DFT results

one H2 molecule on free-standing graphene with a four-atom hole (one C and its three neighbours) / rev-vdW-DF2 on r2SCAN+rVV10 geometries (remark: r2SCAN+rVV10 missed its lab check on the few such cases measured; partly strain, at r2SCAN+rVV10's lattice constant) / energy relative to the free gas (at the transition state for passing through) 1.15 eV / barrier to pass through the sheet from its physisorption well 1.20 eV